| Compound | Symmetry | System | Theory | Migration barrier Em for 3D O diffusion by the vacancy mechanism [eV] |
|---|---|---|---|---|
| tetragonal SrCuO2 | - | ion: O, by: vacancy, directions: 3 | r2SCAN+U (on a learned potential's structures, which DFT didn't relax again where its forces were small, with any size correction from that potential's own relaxations) | 1.03 |
| ZnBe3O4 | I-42m | - | r2SCAN (on a learned potential's structures, which DFT didn't relax again where its forces were small, with any size correction from that potential's own relaxations) | 1.79 |
| quadruple perovskite SrCu3Ti4O12 | - | ion: O, by: vacancy, directions: 3 | r2SCAN+U (on a learned potential's structures, which DFT didn't relax again where its forces were small, with any size correction from that potential's own relaxations) | 0.84 |
| monoclinic wolframite-type CuWO4 | P2/c | - | r2SCAN+U (on a learned potential's structures, which DFT didn't relax again where its forces were small, with any size correction from that potential's own relaxations) | 1.56 |